Computed values

Within r2SCAN ΔSCF, an O vacancy defect adjacent to a Sc-for-Zr substitution in baddeleyite (O<sub>2</sub>Zr) (charge -1, on the O site with 4 Zr at 2.15 to 2.27 Å, atom: Sc with 6 O at 2.05 to 2.30 Å, part of the defect) (remark: such values missed their lab check, which had only other elements) is found to have a Sc 2p core-level binding energy shift relative to substitutional Sc on the Zr site in charge state -1 of -0.78 eV, an initial-state Sc 2p binding-energy shift with respect to the Sc_Zr defect with charge -1 of -0.20 eV and a final-state relaxation contribution to the Sc 2p BE shift (reference: Sc on the Zr sublattice at charge -1) of -0.58 eV.
Antisite Si on the C sublattice adjacent to a Sc-for-Si substitution in 4H-CSi (4H polytype, charge +3, on the Si site with 4 C at 1.88 to 1.89 Å and the C site with 4 Si at 1.89 Å, atom: Sc with 6 Si at 2.30 to 2.82 Å and 4 C at 2.36 to 2.69 Å, part of the defect) was studied in r2SCAN ΔSCF (remark: such values missed their lab check, which had only other elements; less sure, as charge may have moved towards the hole), where its Sc 2p core-level binding energy shift relative to substitutional Sc on the Si site in charge state -1 equals 1.85 eV and its final-state relaxation contribution to the Sc 2p BE shift (reference: Sc on the Si sublattice at charge -1) equals -0.50 eV.
A Zr-for-Al substitution adjacent to a Sc-for-Al substitution in wurtzite AlN (charge +1, atom: Sc with 5 N at 2.02 to 2.80 Å, part of the defect) was studied in PBEsol ΔSCF on r2SCAN geometries (remark: such values missed their lab check, which had only other elements), where its Sc 2p core-level binding energy shift relative to substitutional Sc on the Al site in charge state 0 equals 0.48 eV.
Within HSE06 ΔSCF on r2SCAN geometries, H in an interstitial position adjacent to a N-for-O substitution in cubic O<sub>3</sub>Sc<sub>2</sub> (Ia-3) (charge 0, atom: Sc with 5 O at 2.11 to 2.14 Å, 1 N at 2.14 Å and 1 H at 2.18 Å, 2.1 Å from the defect) (remark: such values missed their lab check, which had only other elements) is found to have a Sc 2p binding energy shift with respect to the corresponding site in the pristine bulk of -0.38 eV and a Sc 2p BE shift referenced to the mean over Sc sites in the pristine host of -0.41 eV.